Computed values

## Al4Ge3Os8Si6 in #15, (21-1) surface plane
r2SCAN results
surface energy γ: 2.22 J/m²

## RbIrTaO6 in Imm2, (110) surface
r2SCAN results
remark: may be polar
surface energy γ: 0.87 J/m²

## B4CdN4 in #187, (0001) surface plane
r2SCAN results
surface energy γ: 0.05 J/m²

## Cd2Cs4GeSiTe8 in #9, (010) surface plane
r2SCAN+rVV10 results
surface energy γ: 0.36 J/m²

## Ga6N4O3 in #44, (010) surface plane
r2SCAN results
surface energy γ: 1.09 J/m²

## NaAlSi8(CN2)6N8 in P2, (001) surface
r2SCAN results
surface energy γ: 0.82 J/m²

## Ag2In2Se3Te in #5, (210) surface plane
r2SCAN+rVV10 results
surface energy γ: 0.47 J/m²

## LaSc3Te6 in #12, (010) surface plane
r2SCAN results
surface energy γ: 0.35 J/m²

## cubic BN, (110) surface plane
LDA results
surface energy γ: 3.48 J/m²

## Ga2O6RhSc in #2, (10-1) surface plane
r2SCAN results
surface energy γ: 0.91 J/m²

## Cd2O8Pb3 in #186, (0001) surface plane
r2SCAN results
remark: may be polar
surface energy γ: 0.60 J/m²

## Co4Cr2O9 in #150, (01-12) surface plane
r2SCAN results
surface energy γ: 1.66 J/m²

## Li2InAl in R-3m, (0001) surface
r2SCAN results
surface energy γ: 0.62 J/m²

## Ga2HgP4Si in #121, (101) surface plane
r2SCAN results
surface energy γ: 0.91 J/m²

## Al4O12Si3 in #98, (105) surface plane
r2SCAN results
remark: may be polar
surface energy γ: 1.42 J/m²

## Ni2O7Y2 in #227, (110) surface plane, spin-paired calculation
r2SCAN+U results
surface energy γ: 1.98 J/m²